DFT results

| Formula | Case | Method | Remark | Shortest Ni-N distance [Å] |
|---|---|---|---|---|
| gaseous Ni(iPr-amd)⁻ | singlet, rearranged, anion of: (N,N'-diisopropylacetamidinato)nickel | ωB97X-D3(BJ) | lacks the spin-orbit correction | 1.952 |